Within PBEsol ΔSCF on r2SCAN+rVV10 geometries, a surface Ru atom (bonded to 9 Ru, and to F of the adsorbate; level with the adsorbate-free surface's top heavy atom; one of 7 alike) beside the adsorbed product of the step WF6 → WF5* + F* on bare Ru(0001) (coverage 0.99 per nm²) (remark: its lab check passed, but had no case like this; the product may have lower forms) is found to have a Ru 3d5/2 binding energy (referenced to the Fermi level, calibrated to one measured line) of 279.79 eV and a Ru 3d5/2 relative binding energy (substrate line set to zero) of -0.20 eV.